Calculated properties

Within DFT-r2SCAN, La3GdCd12 (P-6m2, no. 187) is found to have a DOS near EF (about ±0.4 eV) of 0.625 states/eV per atom, a spin polarization P close to the Fermi level of -2.57 %, a largest on-site spin moment of 7.322 μ_B and an excess enthalpy over a mechanical mixture of P63/mmc GdCd3 and P63/mmc LaCd3 of 5.212 meV/atom.
B2 VRu was studied in r²SCAN+SOC, where its DOS near EF (about ±0.4 eV) equals 1.576 states/eV per atom.
Sr substituting for Ba (12-fold site) in Ba4Sc3O10 (I4/mmm) (1 in 8) was studied in r²SCAN+D3(BJ)+SOC, where its DOS near EF (about ±0.4 eV) equals 0.959 states/eV per atom.
VCo2Ni (R-3m, no. 166) was studied in DFT-r2SCAN (remark: doubtful), where its DOS near EF (about ±0.4 eV) equals 0.616 states/eV per atom, its spin polarization P close to the Fermi level equals -50.54 % and its largest on-site spin moment equals 1.110 μ_B.
Within DFT-r2SCAN, Cs2MnFeC6N6 (I4/mmm, no. 139) (remark: doubtful: the run may have ended in a false, metastable or unconverged electronic or spin state) is found to have a DOS near EF (about ±0.4 eV) of 0.256 states/eV per atom and a spin polarization P close to the Fermi level of -99.96 %.
A neutral Mg_Ni center in MgNi4As2 (P4_2/mnm, no. 136) (cell size N_atoms = 28) was studied in v2-sregTM, where its DOS near EF (about ±0.4 eV) equals 0.603 states/eV per atom.
Within DFT-HSE06, a neutral V_Te center (next to 3 In and 3 Y) in YIn3Te4 (R-3m, no. 166) (cell size N_atoms = 32) is found to have a DOS near EF (about ±0.4 eV) of 0.245 states/eV per atom.
PtTe2 (P-3m1) was studied in OFR2, where its DOS near EF (about ±0.4 eV) equals 0.376 states/eV per atom.
A Pb_Zr center (next to 6 N) in HfZr3CN3 (P4mm, no. 99) (1/12 substitution) was studied in DFT-PBEsol, where its DOS near EF (about ±0.4 eV) equals 0.274 states/eV per atom.
Within DFT-r2SCAN, a neutral N vacancy (site 2 of 4) in Ti4Nb3N7 (C2/m) (42-atom cell) is found to have a DOS near EF (about ±0.4 eV) of 0.391 states/eV per atom.
Within HSEsol, an In_Co center in fcc Co (1/27 substitution) is found to have a DOS near EF (about ±0.4 eV) of 0.364 states/eV per atom, a spin polarization P close to the Fermi level of -51.00 %, a net spin magnetization integrated over the cell of 48.41 μ_B and a largest on-site spin moment of 2.000 μ_B.
Within DFT-PBEsol, a S_O center in Li8NbO6 (R-3, no. 148) (with 4.17% sulfur) (remark: doubtful: a missing or small moment may come from starting with too little spin, or none) is found to have a DOS near EF (about ±0.4 eV) of 0.393 states/eV per atom.
Within DFT-r2SCAN, a neutral Si_Pd center (site 1 of 3) in Sr2MgPd4Si3 (P-4m2, no. 115) (cell size N_atoms = 40) is found to have a DOS near EF (about ±0.4 eV) of 0.447 states/eV per atom.
YAsTe (P4/nmm) was studied in DFT-PBEsol, where its DOS near EF (about ±0.4 eV) equals 0.325 states/eV per atom.
Within DFT-HSE06, Cd substituting for Ga (site 1 of 2) in Mg2Ga (P31c) (1 in 18) is found to have a DOS near EF (about ±0.4 eV) of 0.291 states/eV per atom.
Within SCAN+rVV10, Ba2Au3Si (Pmm2, no. 25) is found to have a DOS near EF (about ±0.4 eV) of 0.522 states/eV per atom.